DFT results

Compound	Symmetry	System	Method	Remark	Result
Zr2TaS6	C2/m	sheet, 2 layers	vdW-DF-C09	-	calculated band gap 0.00 eV
BaZn₂Bi₂	I4/mmm	-	MS-B86bl	doubtful: it includes the strain energy of another functional's geometry	energy of formation -0.41 eV/atom
IrPt4Ni5	P4/mmm	(101) surface, 10.6 Å film	HSE	-	net moment 0.83 μB/atom
(0 1 0) W₂GeSi₃ surface	P2₁/m	9.1 Å slab	v2-sregTM	doubtful	density of states within about 0.2 eV of the Fermi level 0.535 states/eV per atom
NiZn₂Al₆	P6̄2m	-	HSE12s	-	calculated band gap 0.00 eV
Pt7SbS8	P1	far pair	GGA-PBEsol	-	interaction energy of the pair (negative for attraction) 0.568 eV
FrNa2SbS4	I-42m	P substituting for Sb, 1 in 4	PET-MAD-S 1.6 (machine-learned potential)	-	substitution energy -0.59 eV
HgZn2SSe2	Imm2	I substituting for Se (next to 2 Hg and 2 Zn), 1 in 10	r²SCAN	-	substitution energy 1.20 eV
Co₂AlGe	Fm3̄m	point defect Al_Co⁰, cell size N_atoms = 32	HSE	doubtful	net spin moment of the cell 13.24 μB
Ti4Ni3Ag5Al4	P-43m	-	GGA-PBEsol	-	bulk modulus 147 GPa
(0 1 0) ScHf₂Zr₃N₆ surface	C2/m	14.4 Å slab	HISS	-	work function 2.78 eV
MgSiO₃ post-perovskite	-	point defect Re_Mg, 25% Re substitution	r²SCAN	-	net spin moment of the cell 1 μB
Sc₂Cr₂CSi₂	C2/m	point defect Si_C⁰, cell size N_atoms = 28	r²SCAN	-	largest shift of a host atom 0.265 Å
(1 0 0) FeRhNi₂ surface	I4/mmm	8.9 Å slab	HSE12s	-	net moment 1.58 μB/atom
CdHg3Te4	R3m	neutral Hg vacancy (site 1 of 3), 32-atom cell, from the pure elements	GGA-PBEsol	doubtful	defect formation energy 1.55 eV
CoPt₅	P6̄2m	-	PBEsol+DMFT	-	largest lasting moment of a d shell in the paramagnet 1.719 μB; largest instantaneous moment of a d shell 1.970 μB; mass enhancement of the quasiparticles 2.066
WCo₃Al₂	P4/mmm	-	DFT-LDA	doubtful: it includes the strain energy of another functional's geometry	energy of formation -0.46 eV/atom
SnGe	P63mc	(10-10) surface, 7.5 Å film, hydrogen-capped	r²SCAN	-	ionization energy 4.70 eV
(0 0 1) NiSeS surface	P2₁3	11.3 Å slab	r²SCAN	-	calculated band gap 0.00 eV
HfTaSnSe₆	Cm	ultrathin sheet, layer count 2	r²SCAN+D3(BJ)	-	density of states within about 0.2 eV of the Fermi level 0.232 states/eV per atom
YAlO₃	-	(010)-oriented film, ca. 11 Å thick, in the ordered crystal's own setting, outermost O sites occupied by S	HISS	-	ionization energy 7.46 eV
VNi₇	Fm3̄m	point defect W_V, 1 out of 4	GGA-PBEsol	-	density of states within about 0.4 eV of the Fermi level 1.398 states/eV per atom; spin polarisation near the Fermi level -15.25 %; net spin moment of the cell 4.53 μB; largest spin moment on one atom 0.507 μB
CuGaGe	F4̄3m	point defect Al_Ga, 1 out of 8	r²SCAN	-	lattice constant a 5.794 Å; mean distance from the doped site to its 4 nearest neighbours 2.504 Å; change in volume per atom -0.257 %
Sc5MnCu4	P4/mmm	(110) surface, 9.0 Å film	r²SCAN	doubtful	work function 3.44 eV